DFT results

LDA gives a two-dimensional (2D) nanosheet of SnAsTe3 (R3m) (number of layers: 3) a density of states within about 0.2 eV of the Fermi level of 0.481 states/eV per atom.
r2SCAN+D4+SOC predicts that the (11-20) surface of BaSrNCl (R3m) (11.8 Å film) has an electron affinity of 1.07 eV.
PET-MAD-S 1.6 (machine-learned potential) gives Cs2WOBr2Cl3 (Fmm2) a bulk modulus of 11 GPa.
HSE03 predicts that the (10-11) surface plane of Co6Nb2Ta5 (R-3m) (thickness t = 8.4 Å) (remark: doubtful: it includes the strain energy of another functional's geometry) has a surface energy of 3.14 J/m2.